Calculated properties

Compound  Space group  Case  Functional  Remark  Result
PtRuP8F24  R3m  (01-11) slab  r²SCAN+rVV10  perhaps lowered by a distortion  E_surf 0.11 J/m2
Ce2Ac2O7  Fd-3m  (211) slab  r²SCAN+rVV10  -  E_surf 1.42 J/m2
Co6Zn2N  Fm-3m  -  r2SCAN  -  E_f 0.04 eV/atom
Pd6B  Pmn21  -  r2SCAN  -  mass per unit volume 11.03 g/cm^3; ΔE vs. competing phases 42 meV/atom; cohesive energy (E_coh) 4.56 eV/atom; density of states at the Fermi energy 0.54 per eV per atom
YbHf7O6N6  Pa-3  -  r2SCAN  -  shear modulus 97 GPa; tensile modulus 254 GPa
Cs2AlAsS  Pbam  -  HSE06+D3  -  E_f -1.05 eV/atom
Li3OF  Pm-3m  -  r2SCAN  -  E_f -2.04 eV/atom
thallous telluride (Tl2Te)  P-3m1  -  HSE06  -  computed direct gap E_g^dir 1.17 eV; computed band gap including spin-orbit coupling 0.00 eV
VSbO5  P-1  -  r2SCAN  -  shear modulus 32 GPa; tensile modulus 82 GPa
Th3ZrNi4Sn4  P-43m  -  r²SCAN+rVV10  -  shear modulus 56 GPa; tensile modulus 145 GPa
PtZn3  I4/mmm  (114) slab  r2SCAN  -  E_vac − E_F 4.77 eV
wurtzite gallium monophosphide  P63mc  -  r2SCAN  -  magnetic moment 0.00 μB/atom
AgSc31Se32S16  P1  -  r²SCANh  -  magnetic moment 0.00 μB/atom
Ba2HgTe2  P4/nmm  -  G0W0 with spin-orbit coupling  -  computed band-gap energy 1.75 eV
ordered In0.5Al0.5Te  I-42d  -  r²SCAN+rVV10  -  mean atomic volume 32.9 Å^3/atom
Ni3Nb7O20  Cmmm  (110) slab  r2SCAN  -  E_surf 1.08 J/m2
V7S8  C2/m  -  r2SCAN  the magnetic order is undecided  magnetic moment 0.20 μB/atom
CsRh3O6  Cm  -  r2SCAN  -  mass per unit volume 5.25 g/cm^3; ΔE vs. competing phases 32 meV/atom; cohesive energy (E_coh) 4.50 eV/atom; density of states at the Fermi energy 0.66 per eV per atom
GeOs4Te7  R3  (3-1-21) slab  r2SCAN  -  E_surf 1.00 J/m2
CaAg2V4O12  P4/nbm  (100) surface  r2SCAN  -  E_surf 0.61 J/m2
Ti4Pd20AgAu11In4  P4/mmm  -  r2SCAN  -  mean atomic volume 16.1 Å^3/atom
K2BaGaTaN4  Pnna  -  PBEsol  -  mean atomic volume 18.7 Å^3/atom
Mg2VN3  Cmc21  -  r²SCAN+rVV10  -  magnetic moment 0.00 μB/atom
osmium(IV) oxide (OsO2)  Pa-3  (100) slab, slab: large  the study of adsorption in BEEF-vdW (on RPBE's structures)  -  BEEF-vdW ensemble spread of the H* binding energy 0.07 eV; BEEF-vdW ensemble spread of the S* binding energy 0.16 eV; Bayesian error estimate (BEEF-vdW) for the difference in hydrogen and sulfur adsorption energies 0.13 eV